First-principles data

At the PBEsol level, BaLiAs (Cmcm) shows a calculated bandgap energy of 0.33 eV.
At the r2SCAN level, Bi2TaNbO8 (P2) (1 + 1 superlattice) shows a mh* (harmonic average over directions) of 0.865 m0.